Crystal & Space group & Case & Theory & Remark & Result \\
\hline
gaseous MoHCl4⁺ & - & triplet, rearranged, cation of: tetrachlorohydridomolybdenum & ωB97X-D3(BJ) & - & stockholder (Hirshfeld) charge on Mo 0.70 e; stockholder (Hirshfeld) charge on H 0.20 e; least positive Hirshfeld partial charge among the chlorine atoms -0.05 e; highest q$_{Hirshfeld}$ among the Cl atoms 0.19 e; spin population (Hirshfeld) of the molybdenum atom 1.55; spin population (Hirshfeld) of the hydrogen atom 0.01 \\
cubic Cu & Fm$\bar{3}$m, No. 225 & Ru-B pair (Ru on Cu's site and interstitial B), 108-site supercell, 4.09 Å apart, sharing 1 host neighbour, B beside 6 Cu & r2SCAN meta-GGA & not checked against measurements; the lone B has another site of nearly the same energy; may not be converged with the k-mesh & E$_{b}$ (positive if bound) 0.027 eV \\
bare Ru(0001) & - & reaction [C2H3O2]* + Ru(tmm)(CO)3 → [C2H3O2]Ru(tmm)(CO)2* + CO (Ru(tmm)(CO)3 = tricarbonyl(trimethylenemethane)ruthenium) at a full inhibitor layer of acetic acid (bound by AcOH → C2H3O2* + ½ H2; 7.6 per nm²), less one molecule per cell,, 1.57 nm² cell & r2SCAN+rVV10 & an unconfirmed saddle & reacting Ru-O distance at the transition state 2.69 Å; reacting Ru-C distance at the transition state 2.69 Å \\
C54 TiSi$_{2}$ & - & substitutional P on the Ti site & DFT (PBEsol) & not checked against measurements & formation energy change ΔE$_{form}$ for a -1.5% hydrostatic change in cell volume 55 meV; formation energy change ΔE$_{form}$ for a +1.5% hydrostatic change in cell volume -59 meV; formation energy relative to the unstrained crystal at -2% biaxial strain in the (001) plane 67 meV; formation energy relative to the unstrained crystal at +2% biaxial strain in the (001) plane -136 meV; ΔE^f (σ ∥ [100], ε = -1%) -44 meV; ΔE^f (σ ∥ [100], ε = +1%) 29 meV \\
AlN & - & substitutional P on the Al site, charge +2 & HSE06 hybrid DFT & - & on-site force constant of P along the softest direction 40.2 eV/Å²; on-site force constant of P along the intermediate principal axis 41.7 eV/Å²; maximum principal value of the onsite force-constant tensor Φ$_{ii}$ of the phosphorus atom 41.7 eV/Å² \\
monoclinic HfO2 & P21/c & S on O's site next to interstitial H, charge +1, on the O site with 3 Hf at 2.04 to 2.14 Å, atom: Hf with 6 O at 2.04 to 2.27 Å and 1 S at 2.57 Å, 2.6 Å from the defect & HSE06 ΔSCF on r2SCAN geometries & such values missed their lab check, which had only other elements; the frozen core may make Hf's shifts 10 to 20% too large & Hf 4f binding energy shift with respect to the pristine bulk 0.17 eV \\
the gas-phase ion-pair formation e⁻ + Si(OMe)(OEt) → Si(OEt)⁺ + OCH3⁻ + e⁻ & - & - & CCSD(T)//ωB97X-D3(BJ) & not checked against measurements & thermochemical threshold E$_{th}$(0 K) 9.36 eV \\
one H2S molecule on free-standing monolayer h-BN with a triangular nine-atom hole (six B and three N) whose 9 rim atoms each carry one H & - & - & rev-vdW-DF2 on r2SCAN+rVV10 geometries & r2SCAN+rVV10 missed its lab check on the few such cases measured & energy of the physisorbed state relative to the separated adsorbate and surface -0.330 eV \\
pristine W(110) & - & tetrakis(dimethylamido)zirconium adsorbed on a full inhibitor layer of bis(dimethylamino)dimethylsilane (bound by SiMe2(NMe2)2 → SiC4H12N* + C2H6N*; 1.3 per nm²), less one molecule per cell,, 1.48 nm² cell & r2SCAN+rVV10 & its electronic state is in doubt & closest Zr···W contact, Zr of the molecule to W of the surface 3.20 Å; closest N···W contact, N of the molecule to W of the surface 2.23 Å; Zr height of the precursor above the pristine layer's top heavy atom -0.7 Å; Bader charge of the adsorbate -0.26 e \\
ZrIr & Cmcm & r2SCAN structure, axes a < c < b & HSE06 hybrid DFT & - & areal ballistic conductance for transport normal to the (001) plane 0.328 ×10¹⁵ S/m²; areal ballistic conductance for transport normal to the (100) plane 0.588 ×10¹⁵ S/m²; areal ballistic conductance for transport normal to the (010) plane 0.175 ×10¹⁵ S/m²; areal ballistic conductance for transport normal to the (110) plane 0.581 ×10¹⁵ S/m²; areal ballistic conductance for transport normal to the (101) plane 0.526 ×10¹⁵ S/m²; areal ballistic conductance for transport normal to the (011) plane 0.322 ×10¹⁵ S/m² \\
cubic Rh & Fm$\bar{3}$m, No. 225 & free-standing 0.67 nm thick (110) film, 5 atomic layers, with 9.8 H atoms/nm² adsorbed in an ordered layer on the top face, 300 K, current along [001] & RPBE on rescaled r2SCAN geometries & not checked against measurements; functionals differ widely on its moments & ballistic-limit G/W 9.94 G₀/nm; ballistic Landauer conductance per cross-sectional area G/A 1.13 ×10¹⁵ S/m²; conductance per unit cross section relative to bulk in the ballistic limit 0.485; conductivity relative to bulk at the same constant relaxation time 0.239; G$_{bal}$/G$_{bal}$,clean along the same crystal direction 0.728 \\
gaseous LaF2 & - & name: lanthanum difluoride & ωB97M-V//ωB97X-D3(BJ) & - & energy change of the cation on relaxation from the neutral geometry -0.18 eV \\